Calculated properties

formula  space group  system  functional  remark  result
gas-phase oxidative addition Ir(MeCp) + CH4 → IrH(MeCp)(CH3)  -  -  ωB97M-V on a saddle from the learned potential OrbMol-v2  not checked against measurements; DFT didn't confirm this saddle; strong spin-orbit coupling is left out  transition-state electronic energy relative to the separated reactants (triplet path, step 1 of 2) -1.9 kJ/mol
gas-phase dissociation CF3CH=CHF⁻ → CF3CCHF⁻ + H  -  parent molecule: (E)-1,3,3,3-tetrafluoropropene  ωB97M-V//ωB97X-D3(BJ)  not checked against measurements; the ion is at best metastable  dissociation energy at 0 K 1.92 eV
W(110) with a terrace Br coverage of 0.9 nm⁻²  -  etch step *WBr + *Br → WBr2(g) (the W is an adatom, and takes Br from the terrace), periodic surface cell, 1.13 nm² in area  RPBE//r²SCAN+rVV10  not checked against measurements; a higher saddle may lie on the way; the initial surface has a lower form  activation barrier 0.27 eV
Σ3 (111)[1-10] symmetric tilt grain boundary in bcc Mo  -  elongated perpendicular to the interface at 0 K, in-plane lattice constrained, 30-site bicrystal, least width 4.5 Å, interfaces separated by 14 Å, 450 eV cutoff  r²SCAN  -  mean lateral stress (at the highest normal stress, tension positive) 26.0 GPa; shear stress on the boundary plane (at the highest normal stress) 0.0 GPa
otherwise H-covered 4H-SiC(0001) with bilayer steps  -  reaction SiH2Cl2(g) → SiH2Cl* + Cl* (dissociative adsorption; SiH2Cl goes to the C atom and Cl to the Si atom) at an atom of a step's edge and a top atom bonded to it (bare C and bare Si), 2.62 nm² cell  HSE06-D3(BJ)//r²SCAN+rVV10  not checked against measurements  adsorption energy before reaction (negative if bound) -0.60 eV; reaction energy (from the separated reactants to the product) -3.10 eV
gaseous Al(SiH3)2  -  name: bis(silyl)aluminium  binary-encounter-Bethe (BEB) theory on Hartree-Fock orbitals with an ωB97M-V threshold  not checked against measurements  peak total electron-impact ionization cross section 13.2 Å²; electron energy at the peak of the ionization cross section 53 eV
β-Si3N4  P63/m  La on Si's site, charge -1, La relaxed off the site, like an interstitial beside a vacancy, no free-carrier scattering, averaged over directions  r²SCAN + T-matrix and Boltzmann transport  this method missed its lab check on dopants that give free carriers; the defect's scattering is probably a little low; rough, as it's largely extrapolated to long waves; this method makes the pure crystal's conductivity far too high  lattice thermal conductivity at 300 K (1e21 defects/cm³) 16.7 W/(m K)
ZnO (P63mc) with Ti on 6.25% of the Zn sites (2.6×10²¹ cm⁻³)  -  periodic array of neutral dopants, at the undoped r2SCAN lattice, no spin-orbit coupling  HSE06 on r²SCAN geometries  not checked against measurements  shift of the valence band edge on doping (aligned at the host's cores) -0.044 eV; spectral weight kept by the valence band edge 75 %; share of the valence band edge on Ti 0.2 %; spin splitting of the valence band edge (minority minus majority) 0.012 eV; shift of the conduction band edge on doping (aligned at the host's cores) -0.214 eV; spectral weight kept by the conduction band edge 97 %
bare α-Al$_2$O$_3$ surface with (0001) orientation  -  reaction MoCl5 → MoCl4* + Cl* (dissociative adsorption), slab model with a 1.37 nm² lateral cell  r²SCAN+rVV10  the saddle covers only part of the step  zero-point correction to the activation barrier (from the start of the path) -0.01 eV; zero-point correction to the transition-state energy (relative to the separated reactants) 0.00 eV
Ta(CH$_3$C(CH$_2$)CH$_3$)Br$_4$* dissociation to TaBr$_4$* and CH$_3$C(CH$_2$)CH$_3$* on Al-terminated Al$_3$Ta(110)  -  -  r²SCAN+rVV10//rev-vdW-DF2  the same calculation in rev-vdW-DF2 missed its lab check  activation barrier from the adsorbed reactant 0.55 eV
amorphous SiO2 with 4.1 OH per nm²  -  Cl atom (bonded to Hf; accepting an H bond from O; one of 4 alike) of intact adsorbed HfCl4, coverage 0.69 per nm²  r²SCAN ΔSCF on r²SCAN+rVV10 geometries  its lab check passed, but had no case like this; one small patch, and a learned potential made the glass; the surface is metastable, as it has a lower form  core-level Cl 2p3/2 binding energy (from the vacuum level of the adsorbate-free surface, calibrated to one measured line) 204.17 eV
acac(ads) + H$_2$O(ads) → Hacac(ads) + OH(ads) on Ir(111)  -  Hacac: acetylacetone (enol), acac: acetylacetonate  rev-vdW-DF2  not checked against measurements  reaction energy (each species adsorbed separately) 0.34 eV
amorphous In-Ga-Zn oxide (In:Ga:Zn = 5:1:6)  -  O atom (bonded to 2 In, 1 Ga and 1 Zn; 3.85 Å from the defect) at interstitial H (charge -1; as a hydroxyl; nearest metals Zn at 2.1 Å, In at 2.4 Å, Zn at 2.5 Å, Zn at 2.6 Å and Zn at 2.9 Å)  r²SCAN  such values missed their lab check; a learned potential made the glass; the structure isn't a minimum in HSE06; it may ionize in a larger cell; metals trap two of the electrons, and in HSE06 such forms are almost never as stable as charge +1; includes a lasting rearrangement of the glass  quadrupole coupling C_Q of ¹⁷O -2.80 MHz; field-gradient asymmetry η 0.36
the aqueous cleavage of the Si-N bond of SiF3-NHSiH3 (a cluster model of silicon nitride) by OH⁻ with N(CH3)4⁺  -  3 further explicit waters, etchant at 1 mol/L, its parts already together, associative path  PBE0-D3(BJ)/SMD//B3LYP-D4  this method missed its lab check  Gibbs energy of the reactant complex relative to the separated reactants (25 °C) 0.4 kJ/mol; Gibbs energy of the first transition state relative to the separated reactants (Si-O forms and H transfer, 25 °C) 19.1 kJ/mol; Gibbs energy of the first intermediate relative to the separated reactants (adduct, 25 °C) -73.0 kJ/mol; Gibbs energy of the second transition state relative to the separated reactants (H transfer, 25 °C) -18.7 kJ/mol; Gibbs energy of the second intermediate relative to the separated reactants (adduct, 25 °C) -22.7 kJ/mol; Gibbs energy of the third intermediate relative to the separated reactants (adduct, 25 °C) -33.4 kJ/mol
MgO (halite structure)  -  (111) film clamped to the lattice of VN, space group R-3m, pseudocubic axes a ≤ b ≤ c, single domain at 0 K and fixed strain  LDA  not checked against measurements; r2SCAN+rVV10 misses the rise in permittivity seen in real (Be,Mg)O films  mean static permittivity 8.35; static permittivity normal to the film 8.38; static permittivity along a 8.35; static permittivity along b 8.35; static permittivity along c 8.35
N_O in a-InGaZnO$_4$  -  E$_F$ = E$_C$, μ = ½E(N$_2$) and ½E(O$_2$), site with original d(O–Ga) = 1.89 Å, d(O–Zn) = 2.02 Å, d(O–In) = 2.18 Å  DD-PBE0  a learned potential made the glass; not checked against measurements, and a related check on crystals missed; one site in one model  formation energy (charge +1) 6.28 eV; formation energy (charge -1) 3.24 eV
body-centered cubic tantalum metal  -  V$_{Ta}$-mediated Ni$_{Ta}$ diffusion, path: the lowest for long-range travel  RPBE  the same calculation in PBEsol missed its lab check  migration volume (positive if pressure raises the barrier) 2.6 Å³; slope of the migration barrier with tensile biaxial strain in the (110) plane (minimum over orientations) -49 meV/%; slope of the migration barrier with tensile biaxial strain in the (110) plane (maximum over orientations) -11 meV/%; slope of the migration barrier with tensile strain under uniaxial stress along [100] -7 meV/%
Si(001)–SiO$_2$ interface  -  Si atom (bonded to 1 S at 2.12 Å and 3 Si at 2.33 to 2.40 Å; bonded to the added S; 0.8 Å into the Si from the interface) at a Si dangling bond (backed by three Si, a model of the Pb1 centre) with added SH (charge 0; 0.4 Å into the amorphous SiO2 from the interface) in a stack  HSE06 ΔSCF  atoms' shifts narrowly missed their lab check; one small model of the interface; the frozen core made Si's shifts 12% too large in test molecules  core-level Si 2p binding-energy shift (relative to the same atom without the defect) 0.27 eV
gaseous Ag(iPr-amd)  -  iPr-amd: N,N'-diisopropylacetamidinato  ωB97M-V//PBE0-D3(BJ)  -  ground-state spin multiplicity 1
gaseous TaCl4(NHtBu)  -  -  PBE0-D3(BJ)  -  dipole moment 4.09 D; HOMO energy -8.24 eV; calculated HOMO-LUMO gap 5.06 eV; zero-point energy 376.0 kJ/mol; standard entropy at 298 K 523 J/(mol K); harmonic wavenumber of the strongest infrared band 357 cm-1
the gas-phase ion-pair formation e⁻ + SiH3(OPh) → SiH2(OPh)⁺ + H⁻ + e⁻  -  -  r²SCAN-D4//ωB97X-D3(BJ)  not checked against measurements  thermochemical threshold energy at 0 K 10.20 eV
gas-phase reaction Ta(NtBu)Cl3 → Ta(NtBu)Cl2 + Cl  -  -  PBE0-D3(BJ)  -  Ta-Cl distance to the leaving ligand in the reactant 2.286 Å; total Wiberg-Mayer bond order to the leaving ligand 0.95; relaxed force constant of the bond that breaks 266 N/m; Bader charge on the leaving ligand in the reactant -0.59 e; electronic dissociation energy to unrelaxed fragments 507 kJ/mol
model structure 2 for Si$_3$N$_4$ capped with SiO$_2$  -  O atom (bonded to 3 Si at 1.80 to 1.86 Å; 1.8 Å from the defect's centre; 2.1 Å into the amorphous Si3N4 from the interface) at a Si dangling bond (backed by three N) (charge +1; 2.0 Å into the amorphous Si3N4 from the interface) in a stack  PBEsol ΔSCF on HSE06 geometries  atoms' shifts narrowly missed their lab check; one small model of the interface; a final state kept from drawing electrons into an empty level  core-level O 1s binding-energy shift (relative to the same atom without the defect) 2.02 eV; initial-state part of the O 1s shift (relative to the same atom without the defect) 2.28 eV; final-state (screening) part of the O 1s shift (relative to the same atom without the defect) -0.26 eV
the aqueous equilibrium [Ru(NH3)4(H2O)2]²⁺ ⇌ [Ru(NH3)4(OH)(H2O)]⁺ + H⁺  -  -  ωB97M-V/SMD//B3LYP-D4 with 12 explicit outer waters plus a DLPNO-CCSD(T) correction found without them  the same calculation in ωB97M-V/SMD missed its lab check; the method's mean absolute error on like measurements is 1.9 log units  pKa at 25 °C 9.3
gaseous ZrOF  -  name: fluorooxozirconium  ωB97X-D3(BJ)  -  Hirshfeld charge on the Zr atom 0.76 e; Hirshfeld charge on the O atom -0.47 e; Hirshfeld charge on the F atom -0.29 e; Hirshfeld spin population on the Zr atom 0.99; Hirshfeld spin population on the O atom 0.00; Hirshfeld spin population on the F atom 0.01
(10-13) twin boundary in WC-type WC  -  -  r²SCAN  not checked against measurements  grain boundary energy 2.813 J/m²; excess volume per area 0.07 Å
reaction RhCl3* + Zn* → RhCl2* + ZnCl* on the Rh(111) surface  -  -  harmonic transition-state theory on optB88-vdW//rev-vdW-DF2  the same calculation in rev-vdW-DF2 missed its lab check on barriers  log10 of the forward rate constant in s⁻¹ (200 °C, per site at unit coverages) 11.8; log10 of the forward rate constant in s⁻¹ (300 °C, per site at unit coverages) 11.9; log10 of the forward rate constant in s⁻¹ (400 °C, per site at unit coverages) 12.0; log10 of the backward rate constant in s⁻¹ (300 °C, per site at unit coverages) 10.9
gas-phase DI channel e⁻ + MoCl$_4$Br → 2e⁻ + MoCl$_4$⁺ + Br  -  -  PBE0-D3(BJ)//ωB97X-D3(BJ)  not checked against measurements  thermochemical threshold energy at 0 K 10.09 eV
the gas-phase ligand exchange Rh(acac)3 + BH3 → RhH(acac)2 + BH2OC(CH3)(CHC(CH3)(O))  -  acac: acetylacetonate  ωB97M-V//ωB97X-D3(BJ)  -  Eckart tunneling factor at the highest transition state (100 °C) 1; Eckart tunneling factor at the highest transition state (200 °C) 1; Eckart tunneling factor at the highest transition state (300 °C) 1; Eckart tunneling factor at the highest transition state (400 °C) 1
Ge  Fd-3m  slip by 1/2[1-10] on (111), in the shuffle set, with 10×10²⁰ free electrons per cm³  HSE06 on r²SCAN geometries  not checked against measurements; the cell has little or no gap  unstable stacking fault energy (relaxed only along the normal) 1188 mJ/m²
wurtzite AlN co-doped with Mg (8.33% of cation sites) and Zr (8.33% of cation sites)  -  (0001) film, +1% biaxial strain, one Al$_{40}$Mg$_4$Zr$_4$N$_{48}$ SQS, single-domain  GGA-PBEsol  not checked against measurements  elastic constant C11 316 GPa; elastic constant C12 127 GPa; elastic constant C13 113 GPa; elastic constant C33 249 GPa; elastic constant C44 103 GPa
CCCO adsorbed on the Ru(10$\bar{1}$5) surface  -  -  RPBE//rev-vdW-DF2  the same calculation in rev-vdW-DF2 missed its lab check  formation energy (against CH4(g), H2O(g) and H2(g)) 4.57 eV